formula  system  theory  remark  result
amorphous HfO$_{2}$ with 6.7 OH per 100 Å² of surface  methoxo(methyl)bis(methylcyclopentadienyl)hafnium adsorbed, surface cell area 1.19 nm²  transition-state theory on optB88-vdW//r²SCAN+rVV10  not checked against measurements; one patch of a glass that a learned potential made  Arrhenius activation energy for molecular desorption (250 °C) 1.61 eV; log10 of the molecular desorption rate constant in s⁻¹ at 150 °C 0.1; log10 of the molecular desorption rate constant in s⁻¹ at 250 °C 3.8; log10 of the molecular desorption rate constant in s⁻¹ at 350 °C 6.3; log10 of the molecular desorption rate constant in s⁻¹ at 450 °C 8.0
amorphous SiO$_{2}$ with 4.1 OH per 100 Å² of surface  dichlorobis(cyclopentadienyl)hafnium adsorbed on a full inhibitor layer of acetic acid (bound by AcOH + OH* → C2H3O2* + H2O; 3.4 per nm²), surface cell area 1.45 nm²  transition-state theory on r²SCAN+rVV10  not checked against measurements; one patch of a glass that a learned potential made; the slab has a lower form; with estimated vibrations  Arrhenius activation energy for molecular desorption (250 °C) 0.82 eV; log10 A (s⁻¹), molecular desorption, 250 °C 17.6; log10 of the molecular desorption rate constant in s⁻¹ at 150 °C 7.8; log10 of the molecular desorption rate constant in s⁻¹ at 250 °C 9.7; log10 of the molecular desorption rate constant in s⁻¹ at 350 °C 11.0
TiN(111) with a full monolayer of O at the next-layer N lattice sites and 1/3 ML H bonded to O  tricarbonyl(trimethylenemethane)ruthenium adsorbed on a full inhibitor layer of trimethoxy(propyl)silane (bound by Si(nPr)(OMe)3 + H* → SiC5H13O2* + CH4O; 1.8 per nm²), less one molecule per cell,, surface cell area 1.62 nm²  transition-state theory on r²SCAN+rVV10  not checked against measurements; with estimated vibrations  Arrhenius activation energy for molecular desorption (250 °C) 0.71 eV; log10 A (s⁻¹), molecular desorption, 250 °C 17.6; log10 of the molecular desorption rate constant in s⁻¹ at 150 °C 9.0; log10 of the molecular desorption rate constant in s⁻¹ at 250 °C 10.7; log10 of the molecular desorption rate constant in s⁻¹ at 350 °C 11.8
amorphous TiO$_{2}$ with 4.1 OH per 100 Å² of surface  TiCl4 adsorbed, surface cell area 1.46 nm²  transition-state theory on HSE06-D3(BJ)//r²SCAN+rVV10  not checked against measurements; one patch of a glass that a learned potential made; the adsorbed molecule has a nearly broken bond  Arrhenius activation energy for molecular desorption (250 °C) 1.68 eV; log10 of the molecular desorption rate constant in s⁻¹ at 150 °C -2.4; log10 of the molecular desorption rate constant in s⁻¹ at 250 °C 1.4; log10 of the molecular desorption rate constant in s⁻¹ at 350 °C 4.0; log10 of the molecular desorption rate constant in s⁻¹ at 450 °C 5.8
amorphous Al2O3 with 7.2 OH per nm²  MoO2Cl2 adsorbed on a full inhibitor layer of iodoethane (bound by EtI + H* → C2H5* + HI; 4.5 per nm²), 1.11 nm² cell  transition-state theory on r²SCAN+rVV10  not checked against measurements; one patch of a glass that a learned potential made; the slab has a lower form; with estimated vibrations  Arrhenius activation energy for molecular desorption (400 °C) 0.99 eV; log10 A (s⁻¹), molecular desorption, 400 °C 18.1; log10 of the molecular desorption rate constant in s⁻¹ at 250 °C 8.6; log10 of the molecular desorption rate constant in s⁻¹ at 400 °C 10.7; log10 of the molecular desorption rate constant in s⁻¹ at 550 °C 12.0
bare W(110)  tetrakis(dimethylamido)titanium adsorbed, 1.13 nm² cell  transition-state theory on rev-vdW-DF2//r²SCAN+rVV10  this method missed its lab check on desorption  Arrhenius activation energy for molecular desorption (250 °C) 3.25 eV; log10 of the molecular desorption rate constant in s⁻¹ at 150 °C -14.8; log10 of the molecular desorption rate constant in s⁻¹ at 250 °C -7.4; log10 of the molecular desorption rate constant in s⁻¹ at 350 °C -2.3; log10 of the molecular desorption rate constant in s⁻¹ at 450 °C 1.3
disordered RuO$_{2}$ on Ru(0001) with an OH density of 3.8 nm⁻² (ruthenium native-oxide model)  MoCl5 adsorbed on a full inhibitor layer of (dimethylamino)trimethylsilane (bound by SiMe3(NMe2) + H* → SiC3H9* + C2H7N; 2.5 per nm²), surface cell area 1.57 nm²  transition-state theory on optB88-vdW//r²SCAN+rVV10  not checked against measurements; its electronic state is in doubt; one patch of a glass that a learned potential made; with estimated vibrations  Arrhenius activation energy for molecular desorption (400 °C) 0.67 eV; log10 of the molecular desorption rate constant in s⁻¹ at 250 °C 10.3; log10 of the molecular desorption rate constant in s⁻¹ at 400 °C 11.8; log10 of the molecular desorption rate constant in s⁻¹ at 550 °C 12.7
a-Si$_{3}$N$_{4}$ slab terminated by NH$_{2}$ (4.3 nm⁻²) and NH (4.3 nm⁻²)  bis(acetylacetonato)dioxomolybdenum adsorbed, surface cell area 2.33 nm²  transition-state theory on rev-vdW-DF2//r²SCAN+rVV10  not checked against measurements; one patch of a glass that a learned potential made; the slab has a lower form  Arrhenius activation energy for molecular desorption (250 °C) 0.91 eV; log10 of the molecular desorption rate constant in s⁻¹ at 150 °C 8.6; log10 of the molecular desorption rate constant in s⁻¹ at 250 °C 10.7; log10 of the molecular desorption rate constant in s⁻¹ at 350 °C 12.1; log10 of the molecular desorption rate constant in s⁻¹ at 450 °C 13.1